formula & method & remark & thermochemical threshold energy at 0 K [eV] \\
\hline
gas-phase dissociative ionization e⁻ + SiH3(CH2tBu) → SiH2(CH2tBu) + H⁺ + 2 e⁻ & CCSD(T)//ωB97X-D3(BJ) & not checked against measurements & 17.52 \\